{"compound": "MoOI2* → MoI2* + O* on Mo(321)", "method": "optB88-vdW//rev-vdW-DF2", "remark": "this method puts whole depositions too far uphill; a bond is so stretched that an adsorbate may be little more than its pieces", "reaction energy (each species adsorbed separately) [eV]": -0.29}
{"compound": "clean (110)-oriented GaAs surface", "system": "reaction Si (adatom) + Ga (top layer) → Si (top layer) + Ga (adatom) (an adatom's exchange into the top layer), surface supercell of 1.35 nm²", "method": "RPBE//r2SCAN+rVV10", "remark": "not checked against measurements", "reaction energy [eV]": -1.00, "reaction energy (to the product, at the best site found) [eV]": -0.96}
{"compound": "the reaction CCHCHCHCCHCH2CO* → CH2CHCCHCHCHC* + CO* on Rh(111)", "method": "r2SCAN+rVV10//rev-vdW-DF2", "remark": "not checked against measurements; the slab's lower magnetic state isn't used", "reaction energy (each species adsorbed separately) [eV]": -0.92}
{"compound": "cleavage of H from the cyclic adsorbate cyclo[C(C(C)(CH3))CHCHC(CH2)CHCH]*, leaving cyclo[C(C(C)(CH3))CHCHC(CH)CHCH]* and H*, on Ru(10-11)", "method": "RPBE//rev-vdW-DF2", "remark": "not checked against measurements", "reaction energy (each species adsorbed separately) [eV]": 0.01}
{"compound": "amorphous TiO2 with 4.1 OH/nm²", "system": "reaction MoCl5 → MoCl4* + Cl* at a full inhibitor layer of butanethiol (bound by BuSH + OH* → C4H9S* + H2O; 2.7 per nm²), supercell area of 1.46 nm²", "method": "rev-vdW-DF2//r2SCAN+rVV10", "remark": "not checked against measurements; one patch of a glass that a learned potential made", "reaction energy (from the separated reactants to the adsorbed products) [eV]": -0.74}
{"compound": "elementary step Mo(C6H6)(NH3)* → Mo(C6H6)* + NH3* on the Mo/N termination of β-Mo2N(001)", "method": "RPBE//rev-vdW-DF2", "remark": "this method puts whole depositions too far uphill; close to its periodic image, so may depend on the cell's size; the program warned about an electronic state", "reaction energy (each species adsorbed separately) [eV]": -0.69}
{"compound": "bare TiN(100) surface", "system": "reaction Mo(cht)(CO)3 → C10H7MoO3* + H* (by C-H scission, on the surface's metal atoms; Mo(cht)(CO)3 = tricarbonyl(cycloheptatriene)molybdenum), supercell area of 1.16 nm²", "method": "r2SCAN+rVV10", "remark": "not checked against measurements", "reaction energy (from the separated reactants to the adsorbed products) [eV]": -1.13}
{"compound": "hydroxylated m-HfO2(-111) with 2.3 terminal and 2.3 bridging OH groups per nm²", "system": "reaction O-H* + Ir(acac)3 → O-Ir(acac)2* + Hacac (first ligand exchange), surface supercell of 1.31 nm²", "method": "ωB97M-V//r2SCAN+rVV10", "remark": "not checked against measurements; a structure isn't fully relaxed", "reaction energy (from the separated reactants to the separated products) [eV]": 0.90, "reaction energy (from the separated reactants to the separated products, at the best site found) [eV]": -1.27, "reaction energy (from the separated reactants to the adsorbed products, before desorption) [eV]": -1.21}
{"compound": "the reaction OCHC(O)O* → OC(O)CO* + H* on Cu(111)", "method": "RPBE//rev-vdW-DF2", "remark": "not checked against measurements", "reaction energy (each species adsorbed separately) [eV]": 1.00}
{"compound": "reaction MoH2Cp2* → MoH2(cyclo[CCHCHCHCH])(Cp)* + H* on Si-terminated hexagonal MoSi2(10-11)", "method": "r2SCAN+rVV10//rev-vdW-DF2", "remark": "this method puts whole depositions too far uphill", "reaction energy (each species adsorbed separately) [eV]": -1.73}
{"compound": "amorphous phase of MgSiO3", "system": "reaction Si-O + H2O → Si-OH + H-O of one molecule with one Si-O bond, one site selected for a low-lying product, d(Si–O) = 1.71 Å, attacked Si with 4 O neighbors, leaving O with 2 Si and 1 Mg, ∠ at O = 112° and 112° from this bond", "method": "PBE0-D3(BJ) on r2SCAN+rVV10 geometries", "remark": "the same calculation in r2SCAN+rVV10 missed its lab check on reaction energies; a learned potential made the glass; other bonds change too; the search is unsure in glasses with a metal; counted from a lower form of the glass", "reaction energy (from the free gas and the empty glass, negative if favourable) [eV]": -0.93}
{"compound": "otherwise clean Si(001)-2×1, calculated in a cell of four dimers", "system": "reaction Cl* + H* → HCl(g) (recombinative desorption) at the two atoms of one dimer (Si-Cl and Si-H), surface supercell of 1.18 nm²", "method": "r2SCAN+rVV10", "remark": "not checked against measurements", "reaction energy (to the separated products) [eV]": 2.93}
{"compound": "otherwise hydrogen-covered (000-1) face of 4H-SiC", "system": "reaction CH3* + H* → CH2* + H2(g) (elimination from an adsorbed fragment; the group's H leaves with the other site's H) at two neighbouring top atoms (C-CH3 and C-H), simulation cell of area 0.98 nm²", "method": "RPBE//r2SCAN+rVV10", "remark": "not checked against measurements", "reaction energy (to the separated products) [eV]": 3.74, "reaction energy (to the adsorbed products, before desorption) [eV]": 3.76, "desorption energy of the gaseous product [eV]": -0.02}
{"compound": "amorphous SiO2 with 4.1 OH per nm²", "system": "reaction O-H* + BuCCH → O-(BuCCH·H)* (BuCCH = 1-hexyne), 1.45 nm² cell", "method": "r2SCAN+rVV10", "remark": "not checked against measurements; one patch of a glass that a learned potential made; the slab has a lower form", "reaction energy (from the separated reactants to the adsorbed products, with the surface annealed) [eV]": -1.70}
{"compound": "CNH2* → NH2* + C* on Co/Si-terminated CoSi(100)", "method": "r2SCAN+rVV10//rev-vdW-DF2", "remark": "not checked against measurements; the surface itself rearranges; the energy of spin polarization is rev-vdW-DF2's; the slab's lower magnetic state isn't used", "reaction energy (each species adsorbed separately) [eV]": -0.05}
{"compound": "surface reaction AlHI_ads → AlH_ads + I_ads on IrAl(110), Al/Ir termination", "method": "RPBE//rev-vdW-DF2", "remark": "this method puts whole depositions too far uphill; a bond is so stretched that an adsorbate may be little more than its pieces", "reaction energy (each species adsorbed separately) [eV]": 0.48}